Calculated properties

- BaCuCrF6 (C2): SevenNet-0 (machine-learned potential) (remark: without LO-TO splitting) highest-frequency Γ mode without LO–TO splitting 471 cm⁻¹
- triclinic C$_{8}$H$_{6}$N$_{2}$O$_{2}$Te$_{4}$ (#2), +3% equibiaxial strain in (010): HSE06+D3(BJ) theoretical smallest valence-to-conduction band gap at the same k-point 0.430 eV
- triclinic Co$_{2}$Rh$_{4}$Ni$_{5}$ (#2): PBEsol atomic volume 11.7 Å3/atom
- cubic Li$_{3}$AsO$_{4}$ (#218), (001) plane strained biaxially by +3%, remaining dimensions unchanged: HSE06 ⟨d$_{NN}$⟩ 1.841 Å, distance from arsenic to the closest atom in its first coordination shell 1.701 Å, maximum first-shell As–neighbour separation r$_{max}$ 1.701 Å
- monoclinic C$_{9}$H$_{9}$ClO$_{3}$ (#4), at a pressure of 1 GPa: RS-DDH theoretical smallest valence-to-conduction band gap at the same k-point 5.815 eV
- tetragonal V$_{2}$CrIr$_{9}$ (#123): MACE-MPA-0 (machine-learned potential) elastic tensor component C$_{44}$ 252.8 GPa, Hill-averaged Poisson ratio 0.233, aggregate compressional wave velocity V$_{P}$ 5.906 km/s, S-wave velocity of the polycrystalline material 3.485 km/s, Debye temperature from elastic constants 475.7 K
- tetragonal Mg$_{2}$ScPd$_{3}$ (#123): r2SCAN near-Fermi-level density of states (DOS, window half-width ≈ 0.2 eV) 0.446 states/eV per atom, elastic tensor component C$_{44}$ 48.64 GPa
- triclinic PbSnSe$_{2}$ (#2): r2SCAN+rVV10 atomic volume 27.7 Å3/atom
- monoclinic MnIrO$_{4}$ (#4): rVV10 near-Fermi-level density of states (DOS, window half-width ≈ 0.4 eV) 0.488 states/eV per atom, spin polarization around the Fermi energy 35.84 %, maximum spin magnetic moment on a single atom 2.618 Bohr magnetons
- rhombohedral Ir$_{5}$Cu$_{2}$Ni (#166): MACE-MPA-0 (machine-learned potential) minimum optical phonon frequency ω$_{min}$ at the Γ point (imaginary modes negative) 30.05 cm⁻¹
- rhombohedral ScTi$_{2}$VO$_{6}$ (#146), ordered, space group R3, 88% unlike pairs: PBEsol (remark: doubtful) atomic volume 10.4 Å3/atom
- tetragonal Na$_{2}$TeCl$_{4}$Br$_{2}$ (#139): PBEsol (remark: without LO-TO splitting) highest-frequency Γ mode without LO–TO splitting 292 cm⁻¹
- tetragonal Mg$_{7}$MnO$_{8}$ (#123), -0.5% axial strain in the [110] direction: rigid-ion Morse (force field) E$_{strain}$ 0.189 meV/atom, uniaxial stress σ (positive in tension) -1.246 GPa
- tetragonal Y$_{2}$ZrIr$_{3}$ (#123), -2% equibiaxial strain in (001): r2SCAN unit cell dimension a 3.217 Å, c-axis length 10.92 Å, ρ$_{calc}$ 12.43 g/cm^3, ⟨d$_{NN}$⟩ 2.855 Å, distance from zirconium to the closest atom in its first coordination shell 2.789 Å, maximum first-shell Zr–neighbour separation r$_{max}$ 2.789 Å
- In3S4 (Cmmm), -1% uniaxial strain along [010]: r2SCAN (remark: doubtful) E$_{strain}$ 0.703 meV/atom
- Sr2CrTaO6 (Fm-3m), spins alternating (111) planes: r2SCAN atomic volume 12.3 Å3/atom
- rhombohedral SrBi$_{2}$SnO$_{6}$ (#146), (10$\bar{1}$0) plane strained biaxially by -2.4%, remaining dimensions unchanged: r2SCAN conduction-band effective mass 0.97 mₑ
- tetragonal CrN (#139), +1% equibiaxial strain in (110): PBEsol net magnetic moment μ 0.00 μ_B/atom
- MnSO4 (Cmcm), +3% shear strain between [010] and [100]: r2SCAN conduction-band effective mass 1.66 mₑ
- monoclinic Sr$_{2}$RuCuZn$_{6}$ (#12), +3% equibiaxial strain in (001): WC near-Fermi-level density of states (DOS, window half-width ≈ 0.2 eV) 0.439 states/eV per atom
- TaW2ReS8 (Cm), +2% uniaxial strain along [001], other dimensions held: r2SCAN+D3(BJ) ⟨d$_{NN}$⟩ 2.410 Å, distance from sulfur to the closest atom in its first coordination shell 2.395 Å, maximum first-shell S–neighbour separation r$_{max}$ 2.458 Å
- cubic ScAgCuAl (#216): r2SCAN unit cell dimension a 6.379 Å, ρ$_{calc}$ 6.226 g/cm^3, ⟨d$_{NN}$⟩ 2.762 Å
- orthorhombic MnAl$_{6}$ (#63), +3.6% shear, axes [001] and [100]: HSE06 near-Fermi-level density of states (DOS, window half-width ≈ 0.4 eV) 0.221 states/eV per atom
- 15R-SiC: HSE06 theoretical smallest valence-to-conduction band gap at the same k-point 4.315 eV [measured: SiC (cubic, F-43m): smallest direct gap = 6.0 eV (300 K)]
- rhombohedral Ga$_{3}$AlAs$_{3}$Sb (#160), +2.4% equibiaxial strain in (0001): N12 theoretical band gap 0.00 eV
- tetragonal La2DyAg (#139): PBEsol net magnetic moment μ 1.18 μ_B/atom
- hexagonal Cr$_{3}$Cu (#194): PET-OMat-S (machine-learned potential) E$_{f}$ 0.26 eV per atom
- C8H8BrNSe2 (P21): rVV10 atomic volume 12.7 Å3/atom
- monoclinic ZnNbVO$_{6}$ (#8), -1% axial strain in the [100] direction: HSE06 maximum first-shell O–neighbour separation r$_{max}$ 2.055 Å, average strain perpendicular to the loading direction 0.315 %
- hexagonal HfS (#194): SevenNet-0 (machine-learned potential) Voigt–Reuss–Hill shear modulus 60.24 GPa, E$_{VRH}$ 158.9 GPa, elastic tensor component C$_{11}$ 227.5 GPa, elastic tensor component C$_{12}$ 104.9 GPa, elastic tensor component C$_{13}$ 106.1 GPa, elastic tensor component C$_{33}$ 225.7 GPa
- monoclinic Ti$_{2}$ZrSiGe$_{5}$ (#5): r2SCAN near-Fermi-level density of states (DOS, window half-width ≈ 0.2 eV) 0.420 states/eV per atom
- tetragonal HfRu$_{4}$Zn$_{2}$Ge (#123): PBEsol elastic tensor component C$_{33}$ 314.8 GPa, elastic tensor component C$_{44}$ 122.7 GPa, Hill-averaged Poisson ratio 0.307, aggregate compressional wave velocity V$_{P}$ 5.482 km/s, S-wave velocity of the polycrystalline material 2.893 km/s, Debye temperature from elastic constants 399.2 K